Simulation summary

Calculations on C2 Ga1 Hf4 Se1 [P-6m2] with PBEsol yield a resistivity ρ at 300 K of 18 μΩ cm.
Calculations on Al5 Hf1 Ta1 Ti1 [P4/mmm] with r2SCAN yield a resistivity ρ at 300 K of 18 μΩ cm.
Calculations on PtAuZn [I4mm] with PBEsol yield a resistivity ρ at 300 K of 5 μΩ cm.
With r2SCAN, we obtain for B2 Ba1 Co2 [I4/mmm] a resistivity ρ at 300 K of 24 μΩ cm.
With r2SCAN, we obtain for Al6 Lu2 Pd1 [P-3m1] a resistivity ρ at 300 K of 29 μΩ cm.
With r2SCAN, we obtain for C1 Cu2 V2 [R-3m] (on the lattice of V2Pd2C) a resistivity ρ at 300 K of 67 μΩ cm.
Calculations on Ag3 Ca2 Ga1 [Cm] with PBEsol yield a resistivity ρ at 300 K of 28 μΩ cm.
Calculations on Ta3Mo5 [Fmmm] with PBEsol yield a resistivity ρ at 300 K of 5 μΩ cm.
With r2SCAN, we obtain for D019 MoIr3 a resistivity ρ at 300 K of 15 μΩ cm.
Calculations on Zr4Si2CN [P-3m1] with PBEsol yield a resistivity ρ at 300 K of 25 μΩ cm.
Calculations on Ga1 Zn1 Zr6 [P-6m2] with PBEsol (remark: doubtful) yield a resistivity ρ at 300 K of 122 μΩ cm.
With r2SCAN, we obtain for C2 Nb3 Si2 V1 [Pm] a resistivity ρ at 300 K of 33 μΩ cm.
With r2SCAN, we obtain for ScGeS [P4/nmm] a resistivity ρ at 300 K of 23 μΩ cm.
With PBEsol, we obtain for Ir3 Zn1 [Pmmm] a resistivity ρ at 300 K of 14 μΩ cm.
With r2SCAN, we obtain for Cd1 Ga1 Pt2 [P4/mmm] a resistivity ρ at 300 K of 7 μΩ cm.
With PBEsol, we obtain for Au1 Ge1 La2 [Amm2] a resistivity ρ at 300 K of 121 μΩ cm.